Computed values

α-cristobalite SiO2(101) with 4.9 F per nm², etch step (*O)3SiF + F(g) → (*O)2SiF2 + *O• (F• breaking the Si-O back bond, from the Si side), 1.63 nm² cell
functional: r2SCAN+rVV10
r(Si–F) for the newly formed bond, product: 1.57 Å